First-principles data

fluorinated monoclinic HfO2(001), with 7.6 bridging F per nm², C atom (bonded to 2 H and 2 C; one of 2 alike) of intact adsorbed Ru(EtCp)2, coverage 0.95 per nm² by r2SCAN on r2SCAN+rVV10 geometries (remark: one of several forms of this termination; the surface is metastable, as it has a lower form) => net Bader charge of the carbon atom in the ground state 0.09 e, Bader charge of C with the core hole (hole charge included) -1.07 e, change in adsorbate Bader electron population from the ground state to the core-hole state (overestimates electron transfer) 0.06